scandium dioxide (Fm-3m)
functional: MACE-MPA-0 (machine-learned potential)
formation energy per atom: -2.73 eV per atom

SbRuO3 (Pm-3m)
functional: MACE-MPA-0 (machine-learned potential)
formation energy per atom: -0.67 eV per atom

TaRhCo4 (F-43m)
functional: mBEEF
formation energy per atom: -0.20 eV per atom

V9Re4 (R-3m)
functional: PET-OMat-S (machine-learned potential)
formation energy per atom: -0.05 eV per atom